First-principles data

We ran r²SCAN on Fe2SiGe (P4/mmm, no. 123) and found that its bulk modulus is 238 GPa.

When Mn4FeNi15 (P4/mmm, no. 123) is calculated with PBEsol, the bulk modulus is 210 GPa.